PoGa2S4 [I4/m]
functional: r2SCAN+D3(BJ)
hole effective mass (harmonic mean over directions): 0.952 mₑ

Fr2SnCl4 [I4/mmm], on the lattice of Fr2GeCl4
functional: r2SCAN meta-GGA
remark: doubtful
min. optical phonon freq. at Γ (imag. as negative): 31.27 1/cm
orientationally averaged electronic relative permittivity ε_r,∞: 4.304
direction-averaged n(0): 2.075

YLi2SbSe4 [P2/m]
functional: DFT (PBEsol)
polycrystalline transverse sound velocity: 2.305 km/s
elastic Debye temperature θ_D: 270.4 K

CdKSbBrF5 [P1]
functional: DFT (PBEsol)
total (electronic + ionic) dielectric constant: 9.1

ZnPt3Sc2 [P-3m1]
functional: PET-OMat-S (machine-learned potential)
remark: without LO-TO splitting
highest Γ-point phonon frequency: 231 1/cm

CdSnSiO5 [C2/c]
functional: r2SCAN meta-GGA
atomic volume: 12.2 Å3/atom

AlHf2 [P-62m]
functional: BLYP
min. optical phonon freq. at Γ (imag. as negative): 91.08 1/cm

Zn3BeTe3S [Cm]
functional: HSE06 hybrid DFT
theoretical smallest valence-to-conduction band gap at the same k-point: 2.489 eV